| Formula | Symmetry | System | Functional | Remark | Result |
|---|---|---|---|---|---|
| TiPtAu₂ | P4/mmm | - | PBEsol | - | avg. Fermi velocity vF 1.993 10⁵ m/s; spin polarization near the Fermi level 58.71 %; Voigt–Reuss–Hill shear modulus 40.80 GPa; aggregate Young's modulus Y (VRH) 114.4 GPa; elastic stiffness c11 246.4 GPa; elastic stiffness c12 160.2 GPa |
| LaCuAs2 | R-3m | - | optB88-vdW | doubtful | avg. Fermi velocity vF 5.150 10⁵ m/s |
| LuIn₂Al | P4/mmm | - | SCAN | doubtful | avg. Fermi velocity vF 7.067 10⁵ m/s |
| L12 CrPt₃ | - | - | LDA | doubtful | avg. Fermi velocity vF 2.995 10⁵ m/s |
| PdCd | Pm3̄m | at the lattice parameters of PdIn | optB88-vdW | doubtful | avg. Fermi velocity vF 7.604 10⁵ m/s |
| V₂MoRu | Fm3̄m | - | vdW-DF2 | doubtful | avg. Fermi velocity vF 2.590 10⁵ m/s |
| half-Heusler MgCuSb | - | - | LDA (VWN) | doubtful | avg. Fermi velocity vF 6.751 10⁵ m/s |
| Ca2PdRh | Fm-3m | on the lattice of Ca2PdAu | r²SCAN | doubtful | avg. Fermi velocity vF 6.878 10⁵ m/s |